aminated m-HfO2(001) with 3.8 bridging NH2/nm² and 3.8 bridging OH/nm², O atom (bonded to H and C, and to Hf of the surface; accepting an H bond from N, donating an H bond to O) of intact adsorbed EtOH, coverage 0.95 per nm² | HSE06 ΔSCF on r²SCAN+rVV10 geometries (remark: not checked against measurements; the surface is metastable, as it has a lower form) | core-level O 1s binding-energy shift (relative to O bonded to H and C in gaseous EtOH) -0.81 eV
amorphous In-Ga-Zn oxide (In:Ga:Zn = 3:2:1), O atom (of a hydroxyl; neighbours In at 2.16 Å (which has 6 O), In at 2.30 Å (5 O), In at 2.37 Å (6 O); H at 0.979 Å; 0.98 Å from the defect) at interstitial H (charge +1; as a hydroxyl; nearest metals In at 2.5 Å, In at 2.5 Å, In at 2.6 Å, In at 3.1 Å and Ga at 3.3 Å) | HSE06 ΔSCF on r²SCAN geometries (remark: a learned potential made the glass; without the cell's charged background, about 0.2 eV higher per unit of positive charge) | core-level O 1s binding-energy shift (relative to its element's mean in the defect-free film) 1.43 eV
(101) face of alpha-cristobalite SiO2 carrying 4.9 hydroxyls per square nanometre as single silanols, O atom (in a molecule with no bond to the surface; bonded to C and Si; accepting an H bond from O; one of 2 alike) of intact adsorbed SiHMe(OEt)2, coverage 0.61 per nm² | HSE06 ΔSCF on r²SCAN+rVV10 geometries (remark: not checked against measurements) | core-level O 1s binding-energy shift (relative to O bonded to C and Si in gaseous SiHMe(OEt)2) 0.57 eV
amorphous In-Zn oxide (In:Zn = 2:1), O atom (neighbours Zn at 1.92 Å (which has 4 O), In at 2.05 Å (5 O), In at 2.07 Å (6 O); 3.07 Å from the defect) at interstitial H (charge -1; as H on metal; nearest metals In at 1.8 Å, In at 2.0 Å, Zn at 2.9 Å, Zn at 3.1 Å and In at 3.4 Å) | r²SCAN ΔSCF (remark: not checked against measurements; a learned potential made the glass; usually not the lowest form at this charge; without the cell's charged background, about 0.2 eV higher per unit of positive charge) | core-level O 1s binding-energy shift (relative to its element's mean in the defect-free film) -0.54 eV
clean bixbyite In2O3(111) surface, O atom (bonded to H and C, and to In of the surface; donating an H bond to O) of intact adsorbed hexafluoroacetylacetone (enol), coverage 0.56 per nm² | PBEsol ΔSCF on r²SCAN+rVV10 geometries (remark: not checked against measurements) | core-level O 1s binding-energy shift (relative to O bonded to H and C in gaseous Hhfac) -2.40 eV
amorphous HfO2 on an amorphous InGaZnO4 substrate, O atom (bonded to 1 In at 2.07 Å, 1 Hf at 2.07 Å and 2 Zn at 2.18 to 2.25 Å; bonded to the added Hf; 2.5 Å into the amorphous InGaZnO4 from the interface) at Hf on Ga's site with added H (charge +2; 2.3 Å into the amorphous InGaZnO4 from the interface) in a stack | HSE06 ΔSCF (remark: atoms' shifts narrowly missed their lab check; one small model of the interface; includes a wider rearrangement of the stack) | core-level O 1s binding-energy shift (relative to the mean line inside the amorphous InGaZnO4 without the defect) 0.09 eV
amorphous Al2O3 on an amorphous InGaZnO4 substrate, O atom (bonded to 1 H at 0.97 Å, 1 Zn at 2.15 Å and 2 In at 2.30 to 2.40 Å; bonded to the added H; 6.9 Å into the amorphous InGaZnO4 from the other interface) at an O vacancy with added 2 H (charge +2; 6.8 Å into the amorphous InGaZnO4 from the interface) in a stack | HSE06 ΔSCF (remark: atoms' shifts narrowly missed their lab check; one small model of the interface; includes a wider rearrangement of the stack; atoms move off their sites) | core-level O 1s binding-energy shift (relative to the mean line inside the amorphous InGaZnO4 without the defect) 2.00 eV
bare (0001)-oriented ruthenium surface, O atom (bonded to C; one of 2 alike) of intact adsorbed dicobalt hexacarbonyl tert-butylacetylene, coverage 0.63 per nm² | RPBE ΔSCF on r²SCAN+rVV10 geometries (remark: not checked against measurements; partly dissociated, with a bond stretched by over 18%; a charge-transfer final state, so the main line may lie higher) | core-level O 1s binding-energy shift (relative to O bonded to C in gaseous CCTBA, after adding the adsorbate-free surface's work function) -2.08 eV
amorphous HfO2 on an amorphous In2O3 substrate, O atom (bonded to 1 S at 1.51 Å and 2 Hf at 2.27 to 2.35 Å; bonded to the added S; 1.5 Å into the amorphous HfO2 from the interface) at an O vacancy with added S (charge +6; 2.2 Å into the amorphous HfO2 from the interface) in a stack | HSE06 ΔSCF (remark: atoms' shifts narrowly missed their lab check; one small model of the interface; includes a wider rearrangement of the stack; includes this model's interface dipole) | core-level O 1s binding-energy shift (relative to the mean line inside the amorphous In2O3 without the defect) 3.48 eV
SiO2/GaN(1-100) stack, O atom (bonded to 1 Si at 1.65 Å and 2 Ga at 1.91 to 2.19 Å; 4.8 Å from the defect's centre; 0.8 Å into the amorphous SiO2 from the interface) at an N vacancy (charge +3; 3.4 Å into the GaN from the interface) in a stack | r²SCAN ΔSCF on HSE06 geometries (remark: atoms' shifts narrowly missed their lab check; one small model of the interface; not converged with the cell's size) | core-level O 1s binding-energy shift (relative to the same atom without the defect) 1.88 eV
amorphous In-Ga oxide (In:Ga = 1:5), O atom (neighbours Ga at 1.82 Å (which has 5 O), Ga at 1.89 Å (5 O), Ga at 1.92 Å (5 O)), defect-free, quenched sample 7 | HSE06 ΔSCF on r²SCAN geometries (remark: not checked against measurements; a learned potential made the glass) | core-level O 1s binding-energy shift (relative to its element's mean in the defect-free film) -0.41 eV
SiO2/Si(111) stack, O atom (bonded to 2 Si at 1.62 to 1.66 Å with an angle of 136°; 3.6 Å from the defect's centre; 0.5 Å into the amorphous SiO2 from the interface) at a Si dangling bond (backed by three Si, a centre of the Pb family) (charge 0; spin moment 1 μB; 1.1 Å into the Si from the interface) in a stack | r²SCAN ΔSCF on HSE06 geometries (remark: atoms' shifts narrowly missed their lab check; one small model of the interface; the mean of any spin-split line) | core-level O 1s binding-energy shift (relative to the mean line inside the amorphous SiO2 without the defect) -1.10 eV
amorphous Ga-Zn oxide (Ga:Zn = 1:2), O atom (neighbours Ga at 1.91 Å (which has 4 O), Zn at 2.01 Å (3 O), Zn at 2.01 Å (4 O), Zn at 2.01 Å (4 O); 2.94 Å from the defect) at an O vacancy holding one H (charge +1; as H on metal; the missing O was bonded to 1 Ga and 3 Zn; nearest metals Zn at 1.7 Å, Zn at 2.3 Å, Zn at 2.5 Å, Zn at 2.6 Å and Ga at 3.3 Å) | HSE06 ΔSCF on r²SCAN geometries (remark: not checked against measurements; a learned potential made the glass; includes a lasting rearrangement of the glass; without the cell's charged background, about 0.2 eV higher per unit of positive charge) | core-level O 1s binding-energy shift (relative to its element's mean in the defect-free film) 0.19 eV
Hf0.5Zr0.5O2/SiO2 on Si(001), O atom (bonded to 2 Si at 1.64 to 1.67 Å with an angle of 141°; 3.4 Å from the defect's centre; 1.0 Å into the amorphous SiO2 from the Si/SiO2 interface at the channel's upper face) at a Si dangling bond (backed by three Si) (charge 0; spin moment 1 μB; 0.6 Å into the Si from the Si/SiO2 interface at the channel's upper face) in a stack | r²SCAN ΔSCF on HSE06 geometries (remark: atoms' shifts narrowly missed their lab check; one small model of the interface; the mean of any spin-split line) | core-level O 1s binding-energy shift (relative to the mean line inside the amorphous SiO2 on the channel's upper face without the defect) -0.70 eV
amorphous ternary oxide containing gallium and zinc in a mole ratio of 5 to 1, O atom (neighbours Ga at 1.88 Å (which has 5 O), Ga at 1.93 Å (4 O), Ga at 1.94 Å (4 O); 2.35 Å from the defect) at interstitial H (charge -1; as H on metal; nearest metals Ga at 1.7 Å, Ga at 1.9 Å, Ga at 2.7 Å, Ga at 3.3 Å and Ga at 3.4 Å) | r²SCAN ΔSCF (remark: not checked against measurements; a learned potential made the glass; usually not the lowest form at this charge; without the cell's charged background, about 0.2 eV higher per unit of positive charge) | core-level O 1s binding-energy shift (relative to its element's mean in the defect-free film) -0.36 eV
non-crystalline In–Ga–Zn oxide with [In]:[Ga]:[Zn] = 2:1:1, O atom (of those within 4 Å) whose 1s level changes most at an O vacancy holding two H (charge 0) | r²SCAN ΔSCF (remark: not checked against measurements; a learned potential made the glass; some sites include a lasting rearrangement of the glass) | core-level O 1s binding-energy shift (relative to its element's mean in the defect-free film, mean over 8 sites) 0.03 eV | core-level O 1s binding-energy shift (relative to its element's mean in the defect-free film, lowest of 8 sites) -0.50 eV | core-level O 1s binding-energy shift (relative to its element's mean in the defect-free film, highest of 8 sites) 0.63 eV | scatter (1σ) of the core-level O 1s binding-energy shift (over 8 sites) 0.36 eV
amorphous InGaZnO4 (cooled at 3 K/ps), O atom (neighbours Ga at 1.83 Å (which has 4 O), Zn at 1.97 Å (5 O), In at 2.15 Å (5 O)), defect-free, quenched sample 6 | HSE06 ΔSCF on r²SCAN geometries (remark: not checked against measurements; a learned potential made the glass) | core-level O 1s binding-energy shift (relative to its element's mean in the defect-free film) -0.25 eV
monoclinic-phase (001) HfO2 on top of a-SiO2, O atom (bonded to 2 Hf at 1.90 to 1.92 Å with an angle of 141°; 2.7 Å from the defect's centre; 0.7 Å into the monoclinic HfO2 from the interface) at an O vacancy (charge 0; 3.4 Å into the monoclinic HfO2 from the interface) in a stack | PBEsol ΔSCF on HSE06 geometries (remark: atoms' shifts narrowly missed their lab check; one small model of the interface) | core-level O 1s binding-energy shift (relative to the mean line inside the monoclinic HfO2 without the defect) -0.71 eV | initial-state part of the O 1s shift (relative to the mean line inside the monoclinic HfO2 without the defect) -0.72 eV | final-state (screening) part of the O 1s shift (relative to the mean line inside the monoclinic HfO2 without the defect) 0.01 eV
Si(001)/SiO2/HfO2 stack, O atom (bonded to 2 Si at 1.64 to 1.65 Å with an angle of 144°; 3.6 Å from the defect's centre; 2.4 Å into the amorphous SiO2 from the Si/SiO2 interface at the channel's lower face) at an O vacancy (charge 0; 0.2 Å into the Si from the Si/SiO2 interface at the channel's lower face) in a stack | PBEsol ΔSCF on HSE06 geometries (remark: atoms' shifts narrowly missed their lab check; one small model of the interface) | core-level O 1s binding-energy shift (relative to the same atom without the defect) 0.03 eV | initial-state part of the O 1s shift (relative to the same atom without the defect) 0.06 eV | final-state (screening) part of the O 1s shift (relative to the same atom without the defect) -0.03 eV
amorphous ternary oxide containing gallium and zinc in a mole ratio of 2 to 1, O atom (neighbours Ga at 1.87 Å (which has 4 O), Ga at 1.89 Å (4 O), Ga at 2.04 Å (5 O); 3.32 Å from the defect) at an O vacancy with one H 2.5 Å away (charge -1; as H on metal; the missing O was bonded to 2 Ga and 2 Zn; the metals nearest to the vacant site are Zn at 1.6 Å, Ga at 2.1 Å, Ga at 2.2 Å, Zn at 2.4 Å and Ga at 3.6 Å) | LAK ΔSCF on r²SCAN geometries (remark: not checked against measurements; a learned potential made the glass; metals trap two of the electrons; without the cell's charged background, about 0.2 eV higher per unit of positive charge) | core-level O 1s binding-energy shift (relative to its element's mean in the defect-free film) 0.07 eV
amorphous Si3N4 with areal densities of 4.3 × 10¹⁴ NH2/cm² and 4.3 × 10¹⁴ NH/cm², O atom (in a molecule with no bond to the surface; bonded to H and C; accepting an H bond from N, donating an H bond to N) of intact adsorbed EtOH, coverage 0.86 per nm² | PBEsol ΔSCF on r²SCAN+rVV10 geometries (remark: not checked against measurements; one small patch, and a learned potential made the glass; the surface is metastable, as it has a lower form) | core-level O 1s binding-energy shift (relative to O bonded to H and C in gaseous EtOH) -2.44 eV
amorphous ternary oxide containing gallium and zinc in a mole ratio of 1 to 1, O atom (neighbours Ga at 1.90 Å (which has 4 O), Zn at 2.01 Å (4 O), Zn at 2.06 Å (4 O), Zn at 2.12 Å (4 O)), defect-free, quenched sample 8 | r²SCAN ΔSCF (remark: not checked against measurements; a learned potential made the glass) | core-level O 1s binding-energy shift (relative to its element's mean in the defect-free film) 0.31 eV
zinc-blende ZnS(110), with one H2S for each top Zn, a third of them split into SH and H, O atom (bonded to Mo; accepting an H bond from S; one of 2 alike) of intact adsorbed MoO2Cl2, coverage 0.82 per nm² | HSE06 ΔSCF on r²SCAN+rVV10 geometries (remark: not checked against measurements; the surface is metastable, as it has a lower form; less sure, as electrons probably drifted into a level that the hole pulls down) | core-level O 1s binding-energy shift (relative to O bonded to Mo in gaseous MoO2Cl2) -2.55 eV
amorphous Ta2O5 with 4.7 OH per nm², O atom (bonded to C, and to Ta of the surface) of intact adsorbed acetic acid, coverage 0.79 per nm² | HSE06 ΔSCF on r²SCAN+rVV10 geometries (remark: not checked against measurements; one small patch, and a learned potential made the glass; the surface is metastable, as it has a lower form; at best metastable, as a reacted form is lower) | core-level O 1s binding-energy shift (relative to O bonded to C in gaseous AcOH) -0.77 eV